PBEsol predicts that monoclinic KSe4Ta2 (Pm, monoclinic) has an incompressibility of 38 GPa.
r2SCAN gives orthorhombic HfMoV (Imma, orthorhombic) an incompressibility of 184 GPa.
r2SCAN+rVV10 predicts that InSb3Te6 (P21/m) has an incompressibility of 24 GPa.
r2SCAN predicts that hexagonal AlLu3 (P63/mmc, hexagonal) has an incompressibility of 55 GPa.
PBEsol predicts that orthorhombic TiW (Cmmm, orthorhombic) has an incompressibility of 210 GPa.
r2SCAN predicts that hexagonal Ga2Sr (P6/mmm, hexagonal) has an incompressibility of 48 GPa.
LDA predicts that Mo5Cr11 (Pm) has an incompressibility of 289 GPa.
r2SCAN predicts that orthorhombic AuMg6Rh5 (Cmmm, orthorhombic) has an incompressibility of 123 GPa.
r2SCAN+rVV10 gives rhombohedral SiTeY2 (R-3m, rhombohedral) an incompressibility of 65 GPa.
r2SCAN predicts that hexagonal Al3PdSi2Y3 (P-62m, hexagonal) has an incompressibility of 99 GPa.
r2SCAN predicts that triclinic CaGeO3 (P-1, triclinic) has an incompressibility of 74 GPa. As measured, it has a bulk modulus of 82 GPa (wollastonite).
r2SCAN predicts that trigonal Co5Fe (P-3m1, trigonal) has an incompressibility of 204 GPa.
r2SCAN gives orthorhombic PSbSr2Zn (Cmc21, orthorhombic) an incompressibility of 41 GPa.
r2SCAN+rVV10 predicts that TlAg2GaSe4 (I-4) has an incompressibility of 50 GPa.
r2SCAN gives tetragonal Al6MoTi (P4/mmm, tetragonal) an incompressibility of 134 GPa.
r2SCAN+rVV10 predicts that chalcopyrite AlCuTe2 has an incompressibility of 59 GPa.
r2SCAN predicts that Cs3AuSi4 (Pmmn) has an incompressibility of 20 GPa.
r2SCAN+rVV10 gives CdAl4As4Se (R3m) an incompressibility of 72 GPa.
r2SCAN gives rhombohedral Hf3O4Zr9 (R32, rhombohedral) an incompressibility of 145 GPa.
r2SCAN+rVV10 gives monoclinic OSSb2Se (C2/m, monoclinic) an incompressibility of 27 GPa.
r2SCAN+rVV10 gives tetragonal BiIn2Mg (P4/mmm, tetragonal) an incompressibility of 45 GPa.
r2SCAN predicts that FeB-type GeZr has an incompressibility of 132 GPa.
r2SCAN predicts that monoclinic RhSe4V2 (C2/m, monoclinic) has an incompressibility of 79 GPa.
r2SCAN predicts that Sc4FeAl3 (P4/mmm) has an incompressibility of 81 GPa.
r2SCAN+rVV10 gives tetragonal HgReTi2 (P4/mmm, tetragonal) an incompressibility of 169 GPa.
r2SCAN predicts that orthorhombic Bi3Ca3Rh2 (Cmcm, orthorhombic) has an incompressibility of 62 GPa.
r2SCAN gives orthorhombic BaGe2O5 (Cmce, orthorhombic) an incompressibility of 113 GPa.
r2SCAN gives orthorhombic Ge4La3Rh4 (Immm, orthorhombic) an incompressibility of 119 GPa.
r2SCAN predicts that Hf3Ti2Al3 (P63/mcm) has an incompressibility of 120 GPa.
r2SCAN predicts that langasite-type Ca3Ga2Ge4O14 has an incompressibility of 121 GPa.
LDA predicts that hexagonal Al3Ir (P63/mmc, hexagonal) has an incompressibility of 167 GPa.
r2SCAN+rVV10 gives Li2Pd3Au7 (Fmmm) an incompressibility of 142 GPa.